First-principles data

B3LYP-D4/C-PCM with no outer waters gives GeF₃⁻ (aq) (trigonal pyramidal, S = 0) a zero-point energy (ZPE) of 12.3 kJ mol⁻¹, a harmonic νs(Ge–L) of 506 cm-1 and a CN_Ge of 3. r²SCAN+rVV10 predicts that SOCl₂ on Si₀.₅Ge₀.₅(100)-(2×1):H, one H on every dimer atom (molecularly adsorbed at 0.82 per nm²) (remark: one random arrangement of the alloy; at best metastable, as a reacted form is lower in r2SCAN+rVV10) has a shortest nonbonded S···H distance between adsorbate S and surface H of 2.78 angstrom, a largest change in d(S–O) from the free to the adsorbed molecule of 0.005 angstrom and a largest change in d(S–Cl) from the free to the adsorbed molecule of 0.004 angstrom. r²SCAN+rVV10//rev-vdW-DF2 gives the reaction RhF6* + Zn* → RhF5* + ZnF* on Rh(111) (remark: the same calculation in rev-vdW-DF2 missed its lab check; the energy of spin polarization is rev-vdW-DF2's; the path may rise further; a lower minimum lies just before the saddle; only an estimate, as no saddle converged; the slab's lower magnetic state isn't used; the top lies below the separated reactants or products) a barrier height from the separately adsorbed reactants of -0.11 eV. optB88-vdW//rev-vdW-DF2 predicts that the reaction CHC(O)CHO* → CHC(O)CO* + H* on Cu(111) (remark: not checked against measurements) has a reaction energy for separately adsorbed reactants and products of 0.65 eV. HSE06 on r²SCAN+rVV10 geometries predicts that ZnO (wurtzite), Sr content 8.33% of cation sites (zero stress, single Zn₄₄Sr₄O₄₈ SQS, lowest-energy unconstrained switching path found, 48 f.u. reversed) (remark: not checked against measurements) has a ferroelectric switching energy barrier of 44.6 meV per formula unit. harmonic transition-state theory on r²SCAN+rVV10//rev-vdW-DF2 predicts that the reaction AlCl* → Al* + Cl* on Al-terminated θ-CuAl2(001) (remark: the same calculation in rev-vdW-DF2 missed its lab check on barriers) has a 200 °C forward rate constant, log10(k/s⁻¹) of 10.0, a 300 °C forward rate constant, log10(k/s⁻¹) of 10.4, a 400 °C forward rate constant, log10(k/s⁻¹) of 10.7, a log10 of the reverse rate constant in s⁻¹ at 300 °C, per site at unit coverages of 8.0 and a log10 of the reactive uptake coefficient per gas-surface collision at T = 300 °C of 0.0. ωB97X-D3(BJ) gives the transition state of the gas-phase ligand exchange Ru(Me-amd)2(CO)2 + Si2H6 → RuH(Me-amd)(CO)2 + CH3NC(CH3)N(CH3)SiH2SiH3 (singlet path, step 1 of 2; Me-amd: N,N'-dimethylacetamidinate) a Ru-N bond length (bond that breaks during the reaction) of 2.07 angstrom, a Mayer bond order (MBO) of the Ru–N bond cleaved during the reaction of 0.67, a Si-H bond length (bond that breaks during the reaction) of 1.49 angstrom, a Mayer bond order (MBO) of the Si–H bond cleaved during the reaction of 0.81, a separation of the ruthenium and hydrogen atoms between which the reaction forms a bond of 2.20 angstrom and a Mayer bond order (MBO) of the Ru–H bond created during the reaction of 0.10. RPBE//rev-vdW-DF2 gives the reaction SiH4* → SiH3* + H* on Si-terminated Mo5Si3(110) (remark: it probably has a faster way to split; only an estimate, as no saddle converged) an activation energy from the adsorbed reactant of 0.22 eV and a TS energy vs. gas-phase reactant of -0.29 eV. HSE06-D3(BJ)//r²SCAN+rVV10 gives the reaction GaCl2* + F* → GaFCl2(g) at the added Ga atom (originally bonded to 6 F) on GaF3(01-12) with one added GaF3 unit (2.01 nm² cell) (remark: not checked against measurements) an energy cost of releasing the etch product from the surface into the gas phase of 2.24 eV. DD-PBE0 on HSE06 geometries predicts that Cr_{Ga} in InGaZnO₄ (space group P2/m) (Ga and Zn ordered in rows, charge +2, spin 1/2, about Cs symmetry, nucleus: In with 6 O at 2.14 to 2.40 Å, 3.61 Å from the atom with the most spin) (remark: the isotropic part lacks core polarization) has an isotropic part of the ¹¹⁵In hyperfine interaction of 14.3 MHz and an axial component of the ¹¹⁵In hyperfine tensor, (A∥ − a_iso)/2 of 0.25 MHz. detailed balance with unit sticking on rev-vdW-DF2 gives CH₂CHCCH on Si-terminated hexagonal MoSi₂(101̄1) (remark: this method missed its lab check on binding energies) a base-10 logarithm of the desorption rate constant in s⁻¹ at 200 °C of -17.4, a base-10 logarithm of the desorption rate constant in s⁻¹ at 300 °C of -10.8 and a base-10 logarithm of the desorption rate constant in s⁻¹ at 400 °C of -6.3. rev-vdW-DF2 gives adsorbed CH₃C(CH₂)C(CH₃)CH₃ on Al-terminated RuAl(100) (remark: this method missed its lab check) a formation energy w.r.t. CH₄(g) + H₂(g) of 3.68 eV.